Relaxed structures from a DFT study of CH3CH(CH2)CH3 adsorbed on Al/Cu-terminated η2-CuAl(001) (axes b < c < a)

They can include metastable forms and reference structures, such as a clean host or a free molecule. Learned potentials proposed many of the starting structures, and made any amorphous part.

A slab (Al60C4Cu55H9), relaxed in rev-vdW-DF2 with the first 80 atoms held:
128
Lattice="11.861 0 0 -5.7262 10.3872 0 0 0 30" pbc="T T F"
Al 3.222 1.439 6
Cu 5.719 1.651 6.026
Al -0.295 3.516 6
Cu 2.202 3.728 6.026
Al 8.048 5.594 6
Cu -1.315 5.806 6.026
Al 4.531 7.671 6
Cu 7.028 7.883 6.026
Al 1.013 9.749 6
Cu 3.511 9.961 6.026
Al 8.217 1.863 6.053
Al 4.699 3.94 6.053
Al 1.182 6.018 6.053
Al -2.335 8.095 6.053
Al 6.008 10.173 6.053
Cu 1.074 1.818 7.314
Cu 9.417 3.895 7.314
Cu 5.9 5.973 7.314
Cu 2.382 8.05 7.314
Cu -1.135 10.128 7.314
Cu 10.333 1.429 7.399
Cu 6.815 3.507 7.399
Cu 3.298 5.584 7.399
Cu -0.219 7.662 7.399
Cu -3.737 9.739 7.399
Al 5.745 1.694 8.638
Al 2.228 3.772 8.638
Al -1.29 5.849 8.638
Al 7.054 7.926 8.638
Al 3.536 10.004 8.638
Al 2.954 0.985 8.86
Al -0.563 3.063 8.86
Al 7.78 5.14 8.86
Al 4.263 7.217 8.86
Al 0.745 9.295 8.86
Al 0.163 0.276 9.083
Al 8.507 2.353 9.083
Al 4.989 4.431 9.083
Al 1.472 6.508 9.083
Al -2.046 8.586 9.083
Cu 7.436 0.541 10.321
Cu 3.919 2.618 10.321
Cu 0.401 4.696 10.321
Cu -3.116 6.773 10.321
Cu 5.227 8.851 10.321
Cu 4.834 0.152 10.406
Cu 1.317 2.229 10.406
Cu -2.201 4.307 10.406
Cu 6.143 6.384 10.406
Cu 2.625 8.462 10.406
Al 9.552 0.107 11.668
Cu 0.189 0.319 11.694
Al 2.686 0.531 11.72
Al 6.035 2.185 11.668
Cu 8.532 2.397 11.694
Al -0.832 2.608 11.72
Al 2.517 4.262 11.668
Cu 5.015 4.474 11.694
Al 7.512 4.686 11.72
Al -1 6.34 11.668
Cu 1.497 6.551 11.694
Al 3.995 6.763 11.72
Al -4.518 8.417 11.668
Cu -2.02 8.629 11.694
Al 0.477 8.841 11.72
Cu 7.404 0.486 12.982
Cu 3.886 2.564 12.982
Cu 0.369 4.641 12.982
Cu -3.148 6.718 12.982
Cu 5.195 8.796 12.982
Cu 4.802 0.097 13.067
Cu 1.284 2.175 13.067
Cu -2.233 4.252 13.067
Cu 6.111 6.33 13.067
Cu 2.593 8.407 13.067
Al 0.214 0.362 14.305
Al 8.557 2.44 14.305
Al 5.04 4.517 14.305
Al 1.523 6.595 14.305
Al -1.995 8.672 14.305
Al 5.786 1.762 14.535
Al 2.268 3.847 14.525
Al 7.098 7.992 14.533
Al 3.577 10.07 14.537
Al -1.284 5.863 14.616
Al -0.508 3.082 14.732
Al 7.769 5.198 14.733
Al 0.779 9.351 14.748
Al 2.987 1.037 14.757
Al 4.291 7.271 14.755
Cu -0.289 7.535 16.035
Cu 10.248 1.298 16.072
Cu 6.743 3.369 16.072
Cu 3.218 5.453 16.07
Cu -3.817 9.608 16.069
Cu 7.709 0.998 16.195
Cu 4.179 3.064 16.176
Cu 0.637 5.149 16.161
Cu -2.832 7.202 16.169
Cu 5.492 9.29 16.18
Al 0.587 1.009 17.114
Al 8.975 3.146 17.114
Al 5.426 5.157 17.111
Al -1.613 9.311 17.099
Cu -0.463 3.242 17.219
Cu 7.89 5.315 17.22
Al 1.881 7.208 17.157
Cu 3.047 1.153 17.264
Al 5.522 1.318 17.311
Al 1.994 3.413 17.294
Cu 4.362 7.375 17.263
Al 6.856 7.548 17.317
Cu 0.842 9.458 17.251
Al 3.309 9.611 17.307
Al -1.439 5.589 17.662
H 1.043 6.491 19.108
C -1.085 6.318 19.507
H -1.514 7.338 19.489
H 0.561 4.179 19.978
C 0.363 6.354 20.001
H -1.707 5.74 20.216
H 0.429 8.494 20.413
C 0.777 5.032 20.642
H 1.851 5.018 20.886
C 0.645 7.542 20.923
H 1.697 7.559 21.249
H 0.214 4.875 21.577
H 0.007 7.486 21.82

A slab (Al60C4Cu55H9), relaxed in rev-vdW-DF2 with the first 80 atoms held:
128
Lattice="11.861 0 0 -5.7262 10.3872 0 0 0 30" pbc="T T F"
Al 3.222 1.439 6
Cu 5.719 1.651 6.026
Al -0.295 3.516 6
Cu 2.202 3.728 6.026
Al 8.048 5.594 6
Cu -1.315 5.806 6.026
Al 4.531 7.671 6
Cu 7.028 7.883 6.026
Al 1.013 9.749 6
Cu 3.511 9.961 6.026
Al 8.217 1.863 6.053
Al 4.699 3.94 6.053
Al 1.182 6.018 6.053
Al -2.335 8.095 6.053
Al 6.008 10.173 6.053
Cu 1.074 1.818 7.314
Cu 9.417 3.895 7.314
Cu 5.9 5.973 7.314
Cu 2.382 8.05 7.314
Cu -1.135 10.128 7.314
Cu 10.333 1.429 7.399
Cu 6.815 3.507 7.399
Cu 3.298 5.584 7.399
Cu -0.219 7.662 7.399
Cu -3.737 9.739 7.399
Al 5.745 1.694 8.638
Al 2.228 3.772 8.638
Al -1.29 5.849 8.638
Al 7.054 7.926 8.638
Al 3.536 10.004 8.638
Al 2.954 0.985 8.86
Al -0.563 3.063 8.86
Al 7.78 5.14 8.86
Al 4.263 7.217 8.86
Al 0.745 9.295 8.86
Al 0.163 0.276 9.083
Al 8.507 2.353 9.083
Al 4.989 4.431 9.083
Al 1.472 6.508 9.083
Al -2.046 8.586 9.083
Cu 7.436 0.541 10.321
Cu 3.919 2.618 10.321
Cu 0.401 4.696 10.321
Cu -3.116 6.773 10.321
Cu 5.227 8.851 10.321
Cu 4.834 0.152 10.406
Cu 1.317 2.229 10.406
Cu -2.201 4.307 10.406
Cu 6.143 6.384 10.406
Cu 2.625 8.462 10.406
Al 9.552 0.107 11.668
Cu 0.189 0.319 11.694
Al 2.686 0.531 11.72
Al 6.035 2.185 11.668
Cu 8.532 2.397 11.694
Al -0.832 2.608 11.72
Al 2.517 4.262 11.668
Cu 5.015 4.474 11.694
Al 7.512 4.686 11.72
Al -1 6.34 11.668
Cu 1.497 6.551 11.694
Al 3.995 6.763 11.72
Al -4.518 8.417 11.668
Cu -2.02 8.629 11.694
Al 0.477 8.841 11.72
Cu 7.404 0.486 12.982
Cu 3.886 2.564 12.982
Cu 0.369 4.641 12.982
Cu -3.148 6.718 12.982
Cu 5.195 8.796 12.982
Cu 4.802 0.097 13.067
Cu 1.284 2.175 13.067
Cu -2.233 4.252 13.067
Cu 6.111 6.33 13.067
Cu 2.593 8.407 13.067
Al 0.214 0.362 14.305
Al 8.557 2.44 14.305
Al 5.04 4.517 14.305
Al 1.523 6.595 14.305
Al -1.995 8.672 14.305
Al 5.786 1.762 14.535
Al 2.268 3.847 14.524
Al 7.097 7.992 14.533
Al 3.577 10.07 14.536
Al -1.284 5.863 14.615
Al -0.509 3.082 14.731
Al 7.769 5.198 14.733
Al 0.78 9.351 14.748
Al 2.987 1.037 14.757
Al 4.291 7.271 14.755
Cu -0.288 7.535 16.035
Cu 10.248 1.298 16.072
Cu 6.743 3.369 16.072
Cu 3.218 5.453 16.07
Cu -3.817 9.608 16.069
Cu 7.709 0.997 16.195
Cu 4.18 3.064 16.176
Cu 0.637 5.148 16.16
Cu -2.832 7.203 16.169
Cu 5.492 9.29 16.18
Al 0.587 1.009 17.114
Al 8.976 3.146 17.114
Al 5.427 5.157 17.111
Al -1.613 9.311 17.098
Cu -0.463 3.242 17.218
Cu 7.89 5.315 17.22
Al 1.88 7.207 17.16
Cu 3.047 1.153 17.264
Al 5.521 1.318 17.311
Al 1.994 3.413 17.293
Cu 4.361 7.375 17.263
Al 6.856 7.548 17.317
Cu 0.842 9.458 17.251
Al 3.309 9.61 17.307
Al -1.438 5.591 17.661
H 1.046 6.486 19.095
C -1.08 6.316 19.507
H -1.51 7.335 19.495
H 0.567 4.176 19.97
C 0.37 6.351 19.993
H -1.698 5.733 20.216
H 0.441 8.491 20.4
C 0.788 5.029 20.633
H 1.863 5.014 20.869
C 0.661 7.54 20.91
H 1.716 7.557 21.227
H 0.23 4.873 21.571
H 0.03 7.486 21.812

A slab (Al60C4Cu55H9), relaxed in rev-vdW-DF2 with the first 80 atoms held:
128
Lattice="11.861 0 0 -5.7262 10.3872 0 0 0 30" pbc="T T F"
Al 3.222 1.439 6
Cu 5.719 1.651 6.026
Al -0.295 3.516 6
Cu 2.202 3.728 6.026
Al 8.048 5.594 6
Cu -1.315 5.806 6.026
Al 4.531 7.671 6
Cu 7.028 7.883 6.026
Al 1.013 9.749 6
Cu 3.511 9.961 6.026
Al 8.217 1.863 6.053
Al 4.699 3.94 6.053
Al 1.182 6.018 6.053
Al -2.335 8.095 6.053
Al 6.008 10.173 6.053
Cu 1.074 1.818 7.314
Cu 9.417 3.895 7.314
Cu 5.9 5.973 7.314
Cu 2.382 8.05 7.314
Cu -1.135 10.128 7.314
Cu 10.333 1.429 7.399
Cu 6.815 3.507 7.399
Cu 3.298 5.584 7.399
Cu -0.219 7.662 7.399
Cu -3.737 9.739 7.399
Al 5.745 1.694 8.638
Al 2.228 3.772 8.638
Al -1.29 5.849 8.638
Al 7.054 7.926 8.638
Al 3.536 10.004 8.638
Al 2.954 0.985 8.86
Al -0.563 3.063 8.86
Al 7.78 5.14 8.86
Al 4.263 7.217 8.86
Al 0.745 9.295 8.86
Al 0.163 0.276 9.083
Al 8.507 2.353 9.083
Al 4.989 4.431 9.083
Al 1.472 6.508 9.083
Al -2.046 8.586 9.083
Cu 7.436 0.541 10.321
Cu 3.919 2.618 10.321
Cu 0.401 4.696 10.321
Cu -3.116 6.773 10.321
Cu 5.227 8.851 10.321
Cu 4.834 0.152 10.406
Cu 1.317 2.229 10.406
Cu -2.201 4.307 10.406
Cu 6.143 6.384 10.406
Cu 2.625 8.462 10.406
Al 9.552 0.107 11.668
Cu 0.189 0.319 11.694
Al 2.686 0.531 11.72
Al 6.035 2.185 11.668
Cu 8.532 2.397 11.694
Al -0.832 2.608 11.72
Al 2.517 4.262 11.668
Cu 5.015 4.474 11.694
Al 7.512 4.686 11.72
Al -1 6.34 11.668
Cu 1.497 6.551 11.694
Al 3.995 6.763 11.72
Al -4.518 8.417 11.668
Cu -2.02 8.629 11.694
Al 0.477 8.841 11.72
Cu 7.404 0.486 12.982
Cu 3.886 2.564 12.982
Cu 0.369 4.641 12.982
Cu -3.148 6.718 12.982
Cu 5.195 8.796 12.982
Cu 4.802 0.097 13.067
Cu 1.284 2.175 13.067
Cu -2.233 4.252 13.067
Cu 6.111 6.33 13.067
Cu 2.593 8.407 13.067
Al 0.214 0.362 14.305
Al 8.557 2.44 14.305
Al 5.04 4.517 14.305
Al 1.523 6.595 14.305
Al -1.995 8.672 14.305
Al 5.784 1.772 14.524
Al -1.244 5.915 14.533
Al 7.094 7.993 14.537
Al 3.577 10.071 14.534
Al 2.235 3.784 14.622
Al 3.014 1.005 14.733
Al -0.573 3.118 14.726
Al 7.811 5.194 14.755
Al 4.296 7.274 14.751
Al 0.777 9.349 14.756
Cu 3.227 5.459 16.047
Cu 10.257 1.292 16.069
Cu 6.737 3.377 16.069
Cu -0.297 7.532 16.066
Cu -3.82 9.61 16.071
Cu 7.696 0.987 16.172
Cu 4.157 3.083 16.184
Cu 0.692 5.127 16.178
Cu -2.849 7.215 16.179
Cu 5.5 9.311 16.193
Al 0.633 1.076 17.102
Al 8.941 3.082 17.112
Al 5.417 5.161 17.116
Al 1.903 7.234 17.108
Al -1.621 9.319 17.113
Cu 3.054 1.17 17.224
Cu -0.461 3.24 17.203
Al 5.514 1.33 17.29
Cu 7.885 5.304 17.263
Al -1.484 5.476 17.317
Cu 4.362 7.389 17.257
Al 6.835 7.55 17.314
Cu 0.839 9.463 17.262
Al 3.312 9.631 17.31
Al 2.088 3.521 17.692
H 4.883 3.654 19.36
H 2.152 5.3 19.512
C 2.106 4.196 19.596
H 3.311 1.658 19.928
H 1.082 3.964 19.946
H 4.615 5.236 20.156
C 4.549 4.144 20.294
C 3.123 3.711 20.64
C 3.043 2.198 20.854
H 2.024 1.889 21.134
H 5.266 3.858 21.08
H 3.732 1.866 21.646
H 2.866 4.192 21.605

A slab (Al60C4Cu55H9), relaxed in rev-vdW-DF2 with the first 80 atoms held:
128
Lattice="11.861 0 0 -5.7262 10.3872 0 0 0 30" pbc="T T F"
Al 3.222 1.439 6
Cu 5.719 1.651 6.026
Al -0.295 3.516 6
Cu 2.202 3.728 6.026
Al 8.048 5.594 6
Cu -1.315 5.806 6.026
Al 4.531 7.671 6
Cu 7.028 7.883 6.026
Al 1.013 9.749 6
Cu 3.511 9.961 6.026
Al 8.217 1.863 6.053
Al 4.699 3.94 6.053
Al 1.182 6.018 6.053
Al -2.335 8.095 6.053
Al 6.008 10.173 6.053
Cu 1.074 1.818 7.314
Cu 9.417 3.895 7.314
Cu 5.9 5.973 7.314
Cu 2.382 8.05 7.314
Cu -1.135 10.128 7.314
Cu 10.333 1.429 7.399
Cu 6.815 3.507 7.399
Cu 3.298 5.584 7.399
Cu -0.219 7.662 7.399
Cu -3.737 9.739 7.399
Al 5.745 1.694 8.638
Al 2.228 3.772 8.638
Al -1.29 5.849 8.638
Al 7.054 7.926 8.638
Al 3.536 10.004 8.638
Al 2.954 0.985 8.86
Al -0.563 3.063 8.86
Al 7.78 5.14 8.86
Al 4.263 7.217 8.86
Al 0.745 9.295 8.86
Al 0.163 0.276 9.083
Al 8.507 2.353 9.083
Al 4.989 4.431 9.083
Al 1.472 6.508 9.083
Al -2.046 8.586 9.083
Cu 7.436 0.541 10.321
Cu 3.919 2.618 10.321
Cu 0.401 4.696 10.321
Cu -3.116 6.773 10.321
Cu 5.227 8.851 10.321
Cu 4.834 0.152 10.406
Cu 1.317 2.229 10.406
Cu -2.201 4.307 10.406
Cu 6.143 6.384 10.406
Cu 2.625 8.462 10.406
Al 9.552 0.107 11.668
Cu 0.189 0.319 11.694
Al 2.686 0.531 11.72
Al 6.035 2.185 11.668
Cu 8.532 2.397 11.694
Al -0.832 2.608 11.72
Al 2.517 4.262 11.668
Cu 5.015 4.474 11.694
Al 7.512 4.686 11.72
Al -1 6.34 11.668
Cu 1.497 6.551 11.694
Al 3.995 6.763 11.72
Al -4.518 8.417 11.668
Cu -2.02 8.629 11.694
Al 0.477 8.841 11.72
Cu 7.404 0.486 12.982
Cu 3.886 2.564 12.982
Cu 0.369 4.641 12.982
Cu -3.148 6.718 12.982
Cu 5.195 8.796 12.982
Cu 4.802 0.097 13.067
Cu 1.284 2.175 13.067
Cu -2.233 4.252 13.067
Cu 6.111 6.33 13.067
Cu 2.593 8.407 13.067
Al 0.214 0.362 14.305
Al 8.557 2.44 14.305
Al 5.04 4.517 14.305
Al 1.523 6.595 14.305
Al -1.995 8.672 14.305
Al 5.786 1.77 14.524
Al -1.246 5.915 14.533
Al 7.095 7.992 14.536
Al 3.577 10.071 14.535
Al 2.233 3.786 14.615
Al 3.009 1.004 14.731
Al -0.574 3.12 14.733
Al 4.297 7.274 14.748
Al 7.809 5.193 14.755
Al 0.778 9.347 14.757
Cu 3.229 5.458 16.035
Cu 10.261 1.291 16.072
Cu 6.736 3.376 16.07
Cu -0.3 7.53 16.069
Cu -3.821 9.607 16.072
Cu 7.697 0.986 16.176
Cu 4.155 3.071 16.16
Cu 0.685 5.125 16.169
Cu -2.851 7.212 16.18
Cu 5.5 9.307 16.195
Al 0.632 1.069 17.114
Al 8.944 3.08 17.111
Al 1.904 7.234 17.098
Al -1.622 9.319 17.114
Cu 3.055 1.165 17.218
Cu -0.453 3.237 17.22
Al 5.398 5.13 17.159
Al 5.512 1.335 17.293
Cu 7.879 5.298 17.263
Al -1.488 5.471 17.317
Cu 4.36 7.381 17.251
Al 6.826 7.533 17.307
Cu 0.838 9.463 17.264
Al 3.313 9.628 17.311
Al 2.079 3.513 17.661
H 4.562 4.41 19.099
C 2.435 4.24 19.506
H 2.007 5.26 19.491
H 4.08 2.098 19.967
C 3.885 4.273 19.995
H 1.815 3.66 20.215
H 3.956 6.412 20.408
C 4.3 2.949 20.633
H 5.375 2.933 20.871
C 4.173 5.459 20.916
H 5.228 5.474 21.236
H 3.74 2.792 21.569
H 3.541 5.404 21.817

A slab (Al60C4Cu55H9), relaxed in rev-vdW-DF2 with the first 80 atoms held:
128
Lattice="11.861 0 0 -5.7262 10.3872 0 0 0 30" pbc="T T F"
Al 3.222 1.439 6
Cu 5.719 1.651 6.026
Al -0.295 3.516 6
Cu 2.202 3.728 6.026
Al 8.048 5.594 6
Cu -1.315 5.806 6.026
Al 4.531 7.671 6
Cu 7.028 7.883 6.026
Al 1.013 9.749 6
Cu 3.511 9.961 6.026
Al 8.217 1.863 6.053
Al 4.699 3.94 6.053
Al 1.182 6.018 6.053
Al -2.335 8.095 6.053
Al 6.008 10.173 6.053
Cu 1.074 1.818 7.314
Cu 9.417 3.895 7.314
Cu 5.9 5.973 7.314
Cu 2.382 8.05 7.314
Cu -1.135 10.128 7.314
Cu 10.333 1.429 7.399
Cu 6.815 3.507 7.399
Cu 3.298 5.584 7.399
Cu -0.219 7.662 7.399
Cu -3.737 9.739 7.399
Al 5.745 1.694 8.638
Al 2.228 3.772 8.638
Al -1.29 5.849 8.638
Al 7.054 7.926 8.638
Al 3.536 10.004 8.638
Al 2.954 0.985 8.86
Al -0.563 3.063 8.86
Al 7.78 5.14 8.86
Al 4.263 7.217 8.86
Al 0.745 9.295 8.86
Al 0.163 0.276 9.083
Al 8.507 2.353 9.083
Al 4.989 4.431 9.083
Al 1.472 6.508 9.083
Al -2.046 8.586 9.083
Cu 7.436 0.541 10.321
Cu 3.919 2.618 10.321
Cu 0.401 4.696 10.321
Cu -3.116 6.773 10.321
Cu 5.227 8.851 10.321
Cu 4.834 0.152 10.406
Cu 1.317 2.229 10.406
Cu -2.201 4.307 10.406
Cu 6.143 6.384 10.406
Cu 2.625 8.462 10.406
Al 9.552 0.107 11.668
Cu 0.189 0.319 11.694
Al 2.686 0.531 11.72
Al 6.035 2.185 11.668
Cu 8.532 2.397 11.694
Al -0.832 2.608 11.72
Al 2.517 4.262 11.668
Cu 5.015 4.474 11.694
Al 7.512 4.686 11.72
Al -1 6.34 11.668
Cu 1.497 6.551 11.694
Al 3.995 6.763 11.72
Al -4.518 8.417 11.668
Cu -2.02 8.629 11.694
Al 0.477 8.841 11.72
Cu 7.404 0.486 12.982
Cu 3.886 2.564 12.982
Cu 0.369 4.641 12.982
Cu -3.148 6.718 12.982
Cu 5.195 8.796 12.982
Cu 4.802 0.097 13.067
Cu 1.284 2.175 13.067
Cu -2.233 4.252 13.067
Cu 6.111 6.33 13.067
Cu 2.593 8.407 13.067
Al 0.214 0.362 14.305
Al 8.557 2.44 14.305
Al 5.04 4.517 14.305
Al 1.523 6.595 14.305
Al -1.995 8.672 14.305
Al 5.785 1.761 14.537
Al 2.268 3.839 14.533
Al -1.252 5.927 14.524
Al 3.582 10.07 14.533
Al 7.061 7.939 14.622
Al 7.84 5.16 14.733
Al 4.253 7.273 14.726
Al 2.987 1.042 14.752
Al -0.532 3.117 14.756
Al 0.776 9.349 14.755
Cu -3.808 9.614 16.047
Cu 10.255 1.3 16.066
Cu 6.732 3.378 16.071
Cu 3.221 5.447 16.069
Cu -0.299 7.532 16.069
Cu 7.703 0.983 16.178
Cu 4.191 3.079 16.193
Cu 0.661 5.142 16.172
Cu -2.878 7.238 16.184
Cu 5.518 9.282 16.178
Al 0.594 1.002 17.108
Al 8.931 3.087 17.113
Al 5.459 5.232 17.101
Al 1.906 7.237 17.112
Al -1.618 9.316 17.116
Cu 7.88 5.326 17.224
Cu 4.365 7.395 17.203
Cu 3.053 1.156 17.257
Al 5.526 1.318 17.314
Cu -0.47 3.231 17.262
Al 2.003 3.399 17.31
Al -1.521 5.486 17.29
Cu 0.85 9.459 17.263
Al 3.341 9.632 17.316
Al 6.914 7.677 17.692
H -2.162 7.778 19.374
H -4.863 9.457 19.514
C 6.932 8.354 19.595
H 8.098 5.797 19.925
H 5.901 8.14 19.939
H -2.41 9.355 20.182
C -2.493 8.264 20.311
C -3.928 7.85 20.644
C 7.829 6.337 20.851
H 6.803 6.041 21.119
H -1.785 7.961 21.099
H 8.505 5.991 21.648
H -4.185 8.33 21.61
